Simulation summary

- VNa3O3S (R3c, no. 161): HSE06 hybrid DFT calculated electronic band gap 4.37 eV
- Nb2Ba5O10 (P1, no. 1): HSE06 hybrid DFT calculated electronic band gap 4.28 eV
- Sn3Th5 (I4/mcm, no. 140): DFT (PBE) calculated electronic band gap 0.00 eV
- CdNa2SiO4 (Pc, no. 7): HSE06 hybrid DFT calculated electronic band gap 4.18 eV
- Li2Hf5C2N10 (P-3m1, no. 164): r2SCAN meta-GGA calculated electronic band gap 2.02 eV
- BiSF (R-3m, no. 166): HSE06 hybrid DFT calculated electronic band gap 1.93 eV
- AlZn2CuS4 (Pnma, no. 62): B3LYP calculated electronic band gap 3.20 eV
- CuNdOSe (P4/nmm, no. 129): r2SCAN meta-GGA (remark: 4f levels left out) calculated electronic band gap 1.86 eV
- RbCs3H4 (Im-3m, no. 229): HSE06 hybrid DFT calculated electronic band gap 3.09 eV
- AcSBr (P63mc, no. 186): HSE06 hybrid DFT calculated electronic band gap 4.30 eV
- TlCu3Se2 (C2/m): HSE06 hybrid DFT calculated electronic band gap 0.76 eV
- defect chalcopyrite Al2HgSe4 (I-4, no. 82): HSE06 hybrid DFT calculated electronic band gap 2.40 eV
- AlO(OH) (Pmn21): HSE06 hybrid DFT calculated electronic band gap 7.86 eV
- Li3NaSiO4 (I41/a, no. 88): r2SCAN meta-GGA calculated electronic band gap 5.44 eV
- WNa3O4I (P63mc, no. 186): r2SCAN meta-GGA calculated electronic band gap 4.79 eV
- RbBr2F (P-6m2, no. 187): DD-r²SCANH with spin-orbit coupling calculated electronic band gap 4.73 eV
- LuNaF4 (P4/mmm, no. 123): HSE06 hybrid DFT calculated electronic band gap 8.94 eV
- MgCaS2 (R-3m, no. 166): HSE06 hybrid DFT calculated electronic band gap 3.80 eV
- Ga15AlO16(OH)16 (P2): r2SCAN meta-GGA calculated electronic band gap 4.21 eV
- BaInGaO4 (Pnma): HSE06 hybrid DFT calculated electronic band gap 3.67 eV
- Au2La2CsSi4 (P-6m2, no. 187), no spin: DFT (PBE) calculated electronic band gap 0.00 eV
- OsSr2H6 (Fm-3m, no. 225): HSE06 hybrid DFT calculated electronic band gap 3.68 eV
- NbNaB2O6 (P21, no. 4): HSE06 hybrid DFT calculated electronic band gap 5.12 eV
- MoNaCsO4 (I-4, no. 82): r2SCAN meta-GGA calculated electronic band gap 5.06 eV